DFT results

The ligand transfer F* + SiHCl(CH3)2 → H* + SiFCl(CH3)2, which hands H to a top Zr atom (originally bonded to 5 F and 3 O) on fluorinated monoclinic ZrO2(-111) surface at a F coverage of 18.0 nm⁻² (A = 1.33 nm² per surface cell) was studied in r2SCAN+rVV10 (remark: the product has a lower form; the starting site has a lower form; the surface is metastable, as it has a lower form), where its zero-point vibrational energy correction to the overall reaction energy, separated reactants to separated products equals -0.02 eV. The etch step Br2(g) → 2 Br (near the surface, with no covalent bond to it), with none of the surface's bonds parted (the first reaction of Br2 near the Si-Si back bond of (*Si)3SiCl) on Si(111) with every top Si atom bearing a single Cl (A = 1.15 nm² per surface cell) was studied in r2SCAN+rVV10 (remark: the path was followed in a higher electronic state), where its zero-point energy correction to the reaction energy, from separated reactants to product equals -0.01 eV. The reaction O-H* + Co(iPr-amd)2 → O-Co(iPr-amd)* + HiPr-amd (first ligand exchange; iPr-amd = N,N'-diisopropylacetamidinato) on OH-terminated α-Al2O3(0001) with a bridging-OH coverage of 15.3 per nm² (lateral cell area of 1.37 nm²) was studied in r2SCAN+rVV10, where its zero-point vibrational energy (ZPVE) correction to the reaction energy between separated reactants and separated products equals 0.02 eV. Within r2SCAN+rVV10, the reaction AsH2* + H* → AsH* + H2(g) (elimination from an adsorbed fragment; the group's H leaves with the other site's H, and its As atom bonds to that site) at two bonded surface atoms (Al-AsH2 and As-H) on AlAs (110) surface, otherwise clean (lateral cell area of 1.36 nm²) is found to have a difference in zero-point energy between the separated products and the reactant state (products minus reactant) of -0.13 eV. Within r2SCAN+rVV10, the reaction AsH2* → AsH* + H* (decomposition of an adsorbed fragment; the group's H moves to a surface P atom that is three or more bonds from its site, and its As atom bonds to a surface P atom that is three or more bonds from its site) at two bonded surface atoms (Ga-AsH2 and P-H) on (110) surface of GaP, otherwise clean (lateral cell size 1.25 nm²) is found to have a zero-point correction to the reaction energy of 0.00 eV. Within r2SCAN+rVV10, the etch step (*N)2(*NH)SiF + HF(g) → (*N)(*NH)SiF2 + *NH (HF breaking the Si-N back bond (to *N)) on NH2/NH-terminated a-Si3N4 (4.3 NH2 nm⁻², 4.3 NH nm⁻²) (Si site, starting coordination 1 F (1.61 Å) + 3 N (1.70, 1.78, 1.82 Å), rupture of the 1.78 Å bond, lateral cell area 1.16 nm²) (remark: its edge-sharing tetrahedra may be unusually reactive; one patch of a glass that a learned potential made; one site of one small amorphous model; the surface is metastable, as it has a lower form) is found to have a ZPE correction to the reaction energy (separated reactants → product) of 0.15 eV. The reaction Sr-O + NH3 → Sr-NH2 + H-O of one molecule with one Sr-O bond in amorphous SrTiO3 (at one 2.41 Å bond picked for a low transition state, with the attacked Sr bonded to 7 O, and the leaving O to 2 Ti and 1 Sr at angles of 106° and 159° to the bond) was studied in r2SCAN+rVV10 (remark: a learned potential made the glass; other bonds change too; the attacked bond doesn't fully break), where its reaction-energy zero-point correction ΔZPE (free gas and pristine glass as reference) equals 0.09 eV. The reaction Si-O + H2 → Si-H + H-O of one molecule with one Si-O bond in a-Hf2Si2O5N2 (at one 1.63 Å bond picked for a low product, with the attacked Si bonded to 1 O and 3 N, and the leaving O to 1 Si and 2 Hf at angles of 123° and 126° to the bond) was studied in r2SCAN+rVV10 (remark: a learned potential made the glass; other bonds change too), where its reaction-energy zero-point correction ΔZPE (free gas and pristine glass as reference) equals 0.24 eV. Within r2SCAN+rVV10, the reaction O-VO(OiPr)2* + O → O-VO(OiPr)(OCMe2)* + OH (hydrogen abstraction by a radical; following O-H* + VO(OiPr)3 → O-VO(OiPr)2* + iPrOH; the grafted V is bonded to one O of the surface) on α-cristobalite SiO2(101) with 4.9 single silanols per nm² (1.63 nm² cell) is found to have a zero-point vibrational energy (ZPVE) correction to the reaction energy between separated reactants and separated products of -0.11 eV. The reaction I* + H* → HI(g) (recombinative desorption) at the two atoms of one dimer (Ge-I and Ge-H) on otherwise H-covered Ge(001)-2×1 (2.56 nm² cell) was studied in r2SCAN+rVV10, where its difference in zero-point energy between the separated products and the reactant state (products minus reactant) equals -0.08 eV. Within r2SCAN+rVV10, the etch step *TaF3 + *F → TaF4(g) (the Ta is an adatom, and takes F from the terrace) on Ta(110) with 7.3 F per nm² on its terrace (1.23 nm² cell) (remark: the open-shell product is less sure) is found to have a ZPE correction to the reaction energy toward the non-interacting products of -0.01 eV. The ligand transfer F* + Ga(NMe2)3 → NMe2* + GaF(NMe2)2, which hands NMe2 to a top Al atom (originally bonded to 5 F) on α-AlF3(01-12) at its fivefold site (1.92 nm² cell) was studied in r2SCAN+rVV10 (remark: other bonds change too), where its zero-point vibrational energy correction to the overall reaction energy, separated reactants to separated products equals -0.05 eV. Within r2SCAN+rVV10, the reaction O-H* + Ti(OtBu)4 → O-Ti(OtBu)3* + tBuOH (first ligand exchange) on hydroxylated anatase TiO2(001) with 4.7 terminal OH/nm² (lateral cell area of 1.28 nm²) is found to have a zero-point vibrational energy (ZPVE) correction to the reaction energy between separated reactants and separated products of 0.02 eV. Within r2SCAN+rVV10, the reaction B-N + HBr → B-Br + H-N of one molecule with one B-N bond in SiBCN glass (H atomic fraction 8%, model stoichiometry Si28B24N54C8H10) (one reaction site selected for a low transition state, bond length 1.45 Å, 3 N on the attacked B, 1 H and 2 B on the leaving N, angles to that bond at N of 104° and 118°) (remark: the glass is a bond-switching model; this glass's gap and easiest reactions may be those of defects; the molecule splits at another bond first; the attacked bond doesn't fully break) is found to have a reaction-energy zero-point correction ΔZPE (free gas and pristine glass as reference) of 0.19 eV. The reaction In (adatom) + Si (top layer) → In (top layer) + Si (adatom) (an adatom's exchange into the top layer) on clean Si(001)-(2×1) under +3.0% biaxial strain (lateral cell area of 2.51 nm²) was studied in r2SCAN+rVV10 (remark: a bare dimer is flat rather than buckled in some state; on this stretched face a flat dimer may be lower), where its ZPE(final state) − ZPE(initial state) equals 0.00 eV. Within r2SCAN+rVV10, the etch step (*As)2(*Br)2InBr → the surface without it + InBr3(g) (InBr3 leaving; once the site has reacted with 3 Br2) on bare In0.5Ga0.5As(110) (1.46 nm² cell) (remark: the alloy is an ordered stand-in) is found to have a ZPE correction to the reaction energy toward the non-interacting products of -0.03 eV. The reaction O2 → O* + O* (dissociative adsorption) on bare Al(111) (1.10 nm² cell) was studied in r2SCAN+rVV10, where its zero-point energy correction to the reaction energy from the separated reactants to the product equals 0.08 eV. Within r2SCAN+rVV10, the reaction Si-O + NH3 → Si-NH2 + H-O of one molecule with one Si-O bond in a-Zn2SiO4 (for cleavage of an individual 1.63 Å Si–O bond chosen for a low-lying transition state, target Si bearing 4 O, departing O shared by 1 Si and 2 Zn at 112° and 141° to that bond) (remark: a learned potential made the glass; other bonds change too; the attacked bond doesn't fully break; includes a lasting rearrangement of the glass) is found to have a reaction-energy zero-point correction ΔZPE (free gas and pristine glass as reference) of 0.13 eV. Within r2SCAN+rVV10, the reaction Hf-O + NH3 → Hf-NH2 + H-O of one molecule with one Hf-O bond in a-La2Hf2O7 (attack on Hf with 6 O ligands, at one bond of length 2.03 Å selected for a low TS, leaving O attached to 1 Hf and 3 La at 87°, 95° and 96° relative to the bond) (remark: a learned potential made the glass; other bonds change too; the attacked bond doesn't fully break) is found to have a reaction-energy zero-point correction ΔZPE (free gas and pristine glass as reference) of 0.11 eV. The ligand transfer F* + SiCl4 → Cl* + SiFCl3, which hands Cl to a top Mg atom (originally bonded to 5 F) on (110) MgF2 surface (A = 1.58 nm² per surface cell) was studied in r2SCAN+rVV10 (remark: the ligand ends on another atom), where its zero-point vibrational energy correction to the overall reaction energy, separated reactants to separated products equals 0.01 eV. The etch step *RuI + *I → RuI2(g) (the Ru is an adatom, and takes I from the terrace) on Ru(0001) bearing 1.0 terrace I per nm² (A = 1.01 nm² per surface cell) was studied in r2SCAN+rVV10 (remark: the initial surface has a lower form; the open-shell product is less sure), where its ZPE correction to the reaction energy toward the non-interacting products equals -0.04 eV. The etch step (*NH)(*O)SiF2 + HF(g) + NH3(g) → (*NH)SiF3 + *OH + NH3(g) (HF breaking the Si-O back bond, with NH3 as the proton's relay; once the site has reacted with 1 HF) on amorphous Si2N2O with 1.7 NH2, 3.4 OH and 3.4 NH per nm² (at the Si that starts bonded to F at 1.58, F at 1.60, O at 1.62 and N at 1.68 Å, whose 1.62 Å bond breaks, 1.18 nm² cell) was studied in r2SCAN+rVV10 (remark: its edge-sharing tetrahedra may be unusually reactive; one patch of a glass that a learned potential made; one site of one small amorphous model; the surface is metastable, as it has a lower form), where its zero-point contribution to ΔE_rxn from separated reactants to separated products equals 0.10 eV. The etch step *Al + *OH + HCl(g) + H2O(g) → *Al-Cl + H2O(g) + H2O(g) (HCl turning OH into H2O, with H2O as the proton's relay) on AlN(0001) surface with three quarters of its outermost Al atoms capped by OH and the remainder by H2O (1.00 nm² slab model) was studied in r2SCAN+rVV10 (remark: other bonds change too; the polar slab has an unscreened field; the product has a lower form; the surface is metastable, as it has a lower form), where its zero-point contribution to ΔE_rxn from separated reactants to separated products equals 0.07 eV. Within r2SCAN+rVV10, the reaction Si-O + CH3OH → Si-OCH3 + H-O of one molecule with one Si-O bond in a-HfSiO4 (at a single typical bond 1.63 Å long, where the attacked silicon has 4 Si–O bonds and the leaving oxygen has 1 O–Si and 1 O–Hf bonds 137° apart) (remark: a learned potential made the glass; other bonds change too; the attacked bond doesn't fully break) is found to have a reaction-energy zero-point correction ΔZPE (free gas and pristine glass as reference) of 0.14 eV.